## tetragonal NiCoFe2 (space group No. 123), +1% biaxial strain in the (001) plane, other dimensions held
DFT-LDA results
average nearest-neighbor distance: 2.418 Å
shortest center-to-vertex distance in the Co coordination polyhedron: 2.412 Å
first-shell Co bond distance (max.): 2.438 Å

## orthorhombic SnPbK2IBr5 (space group No. 47)
DFT (PBEsol) results
volume: 40 A^3/atom

## orthorhombic In3PAs2 (space group No. 25)
r²SCAN+D3(BJ) results
me*: 0.03 m_e

## tetragonal ordered In0.75Ga0.25Te (space group No. 97), +3% biaxial strain in the (001) plane, other dimensions held
DFT-LDA results
computed electronic band gap: 0.0 eV